| Compound | Space group | Case | Theory | Remark | Specific surface energy [J m⁻²] |
|---|---|---|---|---|---|
| AlGaP2 | P3m1 | (11-20) surface plane, 9.6 Å thick film | GGA-PBE | doubtful: it includes the strain energy of another functional's geometry | 0.8 |
| Al2Cu | P-3m1 | (0001) surface plane, 18.7 Å thick film | GGA-PBEsol | doubtful: it includes the strain energy of another functional's geometry | 1.4 |
| CoSi2 | P-3m1 | (11-20) surface plane, 7.0 Å thick film | PET-MAD-S 1.6 (machine-learned potential) | - | 1.4 |
| MnCoPtNi | Pmm2 | (110) surface, 6.4 Å film | GGA-PBEsol | - | 2.1 |
| AlN | F-43m | (110) surface, 9.2 Å film | PBE+D3(BJ) | doubtful: it includes the strain energy of another functional's geometry | 2.8 |
| As5Ga2In3 | Cm | (11-20) surface plane, 8.4 Å thick film | r²SCAN | - | 0.6 |
| CoAs2 | P21/c | (010) surface, 5.8 Å film | GGA-PBEsol | - | 1.4 |
| Mg5O6Zn | Cmmm | (010) surface plane, 6.3 Å thick film | GGA-PBEsol | - | 1.0 |
| TiSi2-type Ge2Ti | - | (100) surface plane, 6.2 Å thick film | GGA-PBEsol | - | 1.8 |
| CaCl2 | Fm-3m | (110) surface plane, 4.7 Å thick film | GGA-PBE | doubtful: it includes the strain energy of another functional's geometry | 0.1 |
| AlCSiTa | R3m | (11-20) surface plane, 4.6 Å thick film | r²SCAN | doubtful: it includes the strain energy of another functional's geometry | 2.0 |
| BiGa2Sb | I-42d | (110) surface plane, 4.5 Å thick film | GGA-PBE | - | 0.3 |